Simulation summary

Task: estimate the r2SCAN+D3(BJ)-ATM result for Cd substituting for Ga in Ga2Al3N5 (Imm2) (1 in 10) (remark: doubtful: it includes the strain energy of another functional's geometry).
Answer: energy of substitution 4.21 eV

Q: What does PET-OMat-S (machine-learned potential) give for the (110) surface plane of TiRuFeGe (#216) (6.2 Å film)?
A: The specific surface energy is 2.16 J m-2.

Task: estimate the mTASK result for the (110) surface plane of Ca$_3$Pt$_4$Ga$_2$ (#12) (7.8 Å film) (remark: doubtful).
Answer: electronic DOS in a window of about ±0.2 eV centered on the Fermi energy 0.351 states/eV per atom

Q: What does r2SCAN+D3(BJ) give for Bi substituting for Mo (site 2 of 2) in VMo2TaS8 (Pmm2) (1 in 4)?
A: The a is 3.312 angstrom, the cell length b is 12.11 angstrom, the lattice parameter c is 5.717 angstrom, the average distance from the dopant site to its 6 nearest neighbors is 2.648 angstrom and the volumetric strain based on volume per atom is 5.732 %.

Q: What does PET-MAD-S 1.6 (machine-learned potential) give for ordered Mg$_{0.25}$Zn$_{0.75}$Rh (#166)?
A: The incompressibility is 160 GPa.

Task: estimate the PBEsol+D3(BJ) result for the (110) surface plane of ordered GaP$_{0.5}$Sb$_{0.5}$ (#122) (8.2 Å film).
Answer: E$_{vac}$ − E$_{VBM}$ 4.87 eV

Task: estimate the HSE06 hybrid DFT result for the (101) surface plane of BaYCo$_4$P$_4$ (#123) (3.5 Å film) (remark: doubtful: it includes the strain energy of another functional's geometry).
Answer: specific surface energy 0.99 J m-2

Task: estimate the rVV10 result for a sheet of YBr3 (R-3) (2 layers).
Answer: energy of cleavage 0.23 J m-2